Calculations on Hf₃VS₄Te₄ [No. 156] with r2SCAN+rVV10 yield a density of states within about 0.4 eV of the Fermi energy of 0.323 states/eV per atom, a spin polarization near the Fermi level of 38.78 % and a largest atomic spin magnetic moment of 1.633 μ_B.
With PBEsol, we obtain for IrMn₂Cr [No. 225] (remark: doubtful) a lowest Γ-point phonon frequency excluding acoustic modes (imaginary reported as negative) of 208.7 cm^-1.
Calculations on Al₄Ru₅Ti [No. 123] (at 10 GPa) with r²SCAN yield a length of lattice vector a of 2.969 Å, a c-axis length of 14.73 Å, a theoretical density of 8.456 g/cc, a nearest-neighbor distance averaged over all atoms of 2.560 Å, a shortest Ti nearest-neighbour distance of 2.585 Å and a longest Ti bond length in the first coordination shell of 2.585 Å.
Calculations on Cs4SrCaMg2Bi4 [C2] with PBEsol yield an E − E(I4̄2m ordering) of 2.907 meV/atom.
Calculations on InTi₂Ge [No. 123] with PBEsol yield a calculated bandgap of 0.00 eV.
Calculations on LuFeNO [P4/mmm] with PBEsol yield a density of states within about 0.2 eV of the Fermi energy of 0.654 states/eV per atom, an average Fermi velocity of 2.572 10⁵ m/s, a spin polarization near the Fermi level of -70.87 %, a Hill shear modulus of 106.1 GPa, a Young's modulus (Voigt–Reuss–Hill average) of 264.4 GPa and an elastic modulus C11 of 279.6 GPa.
Calculations on WNi8 [I4/mmm] with PBEsol yield a compression modulus of 249 GPa.
With PBEsol, we obtain for Cu₄IrTa [No. 216] a density of states within about 0.2 eV of the Fermi energy of 0.249 states/eV per atom, a Hill shear modulus of 101.1 GPa, a Young's modulus (Voigt–Reuss–Hill average) of 265.6 GPa, an elastic modulus C11 of 389.6 GPa, an elastic modulus C12 of 161.8 GPa and an elastic modulus C44 of 93.30 GPa.
Calculations on H₂TeNF₅ [No. 4] with rev-vdW-DF2 yield an electron band mass of 0.91 m0.
Calculations on BiCdAsO₅ [No. 2] with r²SCAN yield a formation energy per atom of -1.46 eV atom⁻¹.
Calculations on InCu₂BaS₄ [No. 121] with r²SCAN yield a formation energy per atom of -0.95 eV atom⁻¹.
Calculations on Ti6TaAl5 [P2/m] with MACE-MPA-0 (machine-learned potential) yield a lowest Γ-point phonon frequency excluding acoustic modes (imaginary reported as negative) of 103.5 cm^-1.